Calculated properties

At the PBE+D3(BJ) level, a two-dimensional (2D) nanosheet of monoclinic WSSe (C2/m) (2-layer-thick film) shows an ionization potential (IP) of 5.06 eV. According to GGA-PBEsol, cubic lithium antimonide (Fm-3m) (remark: doubtful: it includes the strain energy of another functional's geometry) has a heat of formation of -0.65 eV atom⁻¹. At the PET-OMat-S (machine-learned potential) level, hexagonal TaNbC<sub>2</sub> (P-6m2) shows an atomic volume of 11.7 Å^3/atom. According to GGA-PBEsol, a (111) slab of TiPt<sub>3</sub> (about 9 Å thick, with iridium in place of the outermost platinum) has an E<sub>vac</sub> − E<sub>F</sub> of 5.32 eV. According to vdW-DF-C09, a Lu substitutional on Ag (LuAg) in Heusler LiAg<sub>2</sub>In (Fm-3m) (1 out of 16) has a DOS within ~0.4 eV of E<sub>F</sub> of 0.337 states/eV per atom. At the rev-vdW-DF2 level, the orthorhombic Ni<sub>2</sub>SiGe(1 1 0) surface (Pmc2<sub>1</sub>) (8.7 Å thick) shows a DOS within ~0.2 eV of E<sub>F</sub> of 0.372 states/eV per atom. At the GGA-PBEsol level, a neutral Li interstitial (Li<sub>i</sub>) in trigonal MgZn<sub>5</sub>O<sub>6</sub> (P3m1) (pure-element reservoirs, 36-atom supercell) (remark: doubtful: it includes the strain energy of another functional's geometry) shows a defect formation enthalpy ΔH<sub>f</sub> of -0.32 eV. At the r²SCAN level, the tetragonal BaIn<sub>4</sub>(1 0 0) surface (I4/mmm) (9.9 Å thick) (remark: doubtful: it includes the strain energy of another functional's geometry) shows a surface formation energy of 0.53 J/m².